DFT (r2SCAN) run on SrAu4Ga4 in P42/nmc finished: ħω_p (intraband, unscreened) = 4.99 eV, lowest unscreened intraband plasma energy over electric-field directions = 4.12 eV, lowest plasmon frequency = 12.13 eV, negative of the ratio of the real to the imaginary part of the permittivity at 633 nm = 0.60, solar-weighted absorptance of an optically thick sample = 28 %, T_vis of a 10 nm film = 22 %
DFT (r2SCAN) run on Pd6SiBi2 in Immm finished: ħω_p (intraband, unscreened) = 4.71 eV, lowest unscreened intraband plasma energy over electric-field directions = 3.68 eV, negative of the ratio of the real to the imaginary part of the permittivity at 633 nm = 0.50, solar-weighted absorptance of an optically thick sample = 36 %, T_vis of a 10 nm film = 28 %, width of the energy range where the principal components of Re ε differ in sign = 0.00 eV
DFT (r2SCAN) run on LaMgCoGa2 in P4/mmm finished: ħω_p (intraband, unscreened) = 1.72 eV, lowest unscreened intraband plasma energy over electric-field directions = 1.55 eV, lowest plasmon frequency = 13.10 eV, solar-weighted absorptance of an optically thick sample = 49 %, T_vis of a 10 nm film = 24 %, width of the energy range where the principal components of Re ε differ in sign = 0.00 eV
DFT (r2SCAN) run on CaMg8Al4 in I4/mmm finished: ħω_p (intraband, unscreened) = 5.13 eV, lowest unscreened intraband plasma energy over electric-field directions = 4.46 eV, lowest plasmon frequency = 12.01 eV, negative of the ratio of the real to the imaginary part of the permittivity at 633 nm = 1.2, solar-weighted absorptance of an optically thick sample = 20 %, T_vis of a 10 nm film = 18 %
DFT (r2SCAN) run on Y3RhIn3Sn2 in P-62m finished: ħω_p (intraband, unscreened) = 2.87 eV, lowest plasmon frequency = 13.31 eV, solar-weighted absorptance of an optically thick sample = 49 %, T_vis of a 10 nm film = 19 %, width of the energy range where the principal components of Re ε differ in sign = 0.00 eV, mean ε2 over 800–2500 nm (interband only, no Drude term) = 16
DFT (r2SCAN) run on Ni2ZnP in Pnma finished: ħω_p (intraband, unscreened) = 3.13 eV, lowest unscreened intraband plasma energy over electric-field directions = 2.82 eV, lowest plasmon frequency = 19.92 eV, solar-weighted absorptance of an optically thick sample = 47 %, T_vis of a 10 nm film = 29 %, width of the energy range where the principal components of Re ε differ in sign = 0.00 eV
DFT (r2SCAN) run on Mg2Pd3Zn in Cmmm finished: ħω_p (intraband, unscreened) = 6.69 eV, lowest unscreened intraband plasma energy over electric-field directions = 5.80 eV, negative of the ratio of the real to the imaginary part of the permittivity at 633 nm = 0.86, solar-weighted absorptance of an optically thick sample = 30 %, T_vis of a 10 nm film = 39 %, width of the energy range where the principal components of Re ε differ in sign = 0.00 eV
DFT (r2SCAN) run on Mg5AgIn2 in Imm2 finished: ħω_p (intraband, unscreened) = 6.48 eV, lowest unscreened intraband plasma energy over electric-field directions = 5.49 eV, lowest plasmon frequency = 11.08 eV, negative of the ratio of the real to the imaginary part of the permittivity at 633 nm = 1.6, solar-weighted absorptance of an optically thick sample = 17 %, T_vis of a 10 nm film = 18 %